Simulation summary

| Crystal | Space group | Case | Theory | Remark | Result |
|---|---|---|---|---|---|
| Sn3GeSi2 | Cm, No. 8 | neutral Sn-on-Ge antisite defect, supercell size: 36 atoms | HSE06 | - | DOS near EF (about ±0.4 eV) 0.025 states/eV per atom |
| ordered Ta0.5Nb0.5Pt7 | P4/mmm, No. 123 | neutral Ta-on-Pt antisite defect (site 4 of 5), supercell size: 32 atoms | PBEsol | - | DOS near EF (about ±0.4 eV) 0.796 states/eV per atom |
| Sc4PtZn2Ga | R-3m, No. 166 | neutral Zn-on-Pt antisite defect, supercell size: 32 atoms | HSEsol | - | DOS near EF (about ±0.4 eV) 0.400 states/eV per atom |
| SrLaAg2Ge2 | P-3m1 | neutral H interstitial, 24-atom cell | BEEF-vdW | - | DOS near EF (about ±0.4 eV) 0.493 states/eV per atom |
| Hf3Co4Ge2Si2 | Immm, No. 71 | neutral Ge-on-Co antisite defect, supercell size: 33 atoms | PBEsol | - | DOS near EF (about ±0.4 eV) 0.520 states/eV per atom |
| Au5Sn | R32 | Sb substituting for Au (next to 9 Au and 3 Sn), 1 in 20 | HISS | doubtful | DOS near EF (about ±0.4 eV) 0.213 states/eV per atom |
| YRh2Zn3 | P6/mmm, No. 191 | substitutional Ag on the Rh site, 1 of 12 replaced | WC | - | DOS near EF (about ±0.4 eV) 0.588 states/eV per atom |
| Mg14CuAl | P-6m2 | - | AM05 | - | DOS near EF (about ±0.4 eV) 0.354 states/eV per atom |
| Hf4PdGa | P4/mcc | Cd substituting for Pd, 1 in 4 | r²SCAN | - | DOS near EF (about ±0.4 eV) 0.972 states/eV per atom |
| B2 RhIn | - | substitutional Sn on the In site, 1 of 16 replaced | r²SCAN | - | DOS near EF (about ±0.4 eV) 0.511 states/eV per atom |
| Ti6Ni7Al16 | Fm-3m | Si substituting for Al (12-fold site), 1 in 16 | HSE06 | - | DOS near EF (about ±0.4 eV) 0.251 states/eV per atom |
| Zr2Zn3 | P4/mbm, No. 127 | neutral Zr vacancy defect, supercell size: 30 atoms | optB88-vdW | - | DOS near EF (about ±0.4 eV) 0.704 states/eV per atom |
| Ca4Ag3Bi | R-3m, No. 166 | neutral Bi-on-Ca antisite defect (next to 5 Ag, 3 Bi and 6 Ca), supercell size: 32 atoms | PBEsol | - | DOS near EF (about ±0.4 eV) 0.492 states/eV per atom |
| In6P2As3Sb | P2/m, No. 10 | neutral P vacancy defect, supercell size: 24 atoms | HSE12 | - | DOS near EF (about ±0.4 eV) 0.252 states/eV per atom |
| ZrPdIn2 | P4/mmm, No. 123 | neutral In interstitial, supercell size: 32 atoms | HSE06 | - | DOS near EF (about ±0.4 eV) 0.357 states/eV per atom |
| LaRhNiSnAs | P4/nmm | neutral As-on-Rh antisite, 30-atom cell | HSE06 | - | DOS near EF (about ±0.4 eV) 0.372 states/eV per atom |
| BaPtBiO6 | P312 | neutral Cu interstitial, 27-atom cell | WC | - | DOS near EF (about ±0.4 eV) 0.312 states/eV per atom |
| KCuFCl2 | I4/mcm | Br substituting for Cl, 1 in 12 | r²SCAN | - | DOS near EF (about ±0.4 eV) 0.240 states/eV per atom |
| Ir2CoZn | Cm, No. 8 | substitutional Al on the Zn site, 1 of 9 replaced | PBEsol | - | DOS near EF (about ±0.4 eV) 0.936 states/eV per atom; spin polarisation near the Fermi level -21.48 %; total spin magnetic moment of the cell 19.32 Bohr magnetons; maximum site-projected spin moment 1.742 Bohr magnetons |
| CoPd3PtNi4 | Fmm2, No. 42 | - | HSE06 | - | DOS near EF (about ±0.4 eV) 0.340 states/eV per atom; spin polarisation near the Fermi level -32.38 %; maximum site-projected spin moment 2.431 Bohr magnetons |
| W2TiMoSe8 | Cm, No. 8 | substitutional Zr on the W site (site 2 of 2), 1 of 4 replaced | r2SCAN+D3(BJ) | doubtful: the cell may not be fully relaxed | DOS near EF (about ±0.4 eV) 0.525 states/eV per atom |
| Ti2CuAl3 | P3m1, No. 156 | substitutional Pb on the Al site (site 2 of 3), 16.7% Pb doping | r2SCAN-L | - | DOS near EF (about ±0.4 eV) 0.776 states/eV per atom |
| Hf3Zr3PdSb2 | P31m, No. 157 | - | r2SCAN+rVV10 | - | DOS near EF (about ±0.4 eV) 0.609 states/eV per atom |
| V7Sn | I4/mmm, No. 139 | substitutional Nb on the vanadium site (8-fold site), 1 of 28 replaced | r2SCAN+SOC | - | DOS near EF (about ±0.4 eV) 1.108 states/eV per atom |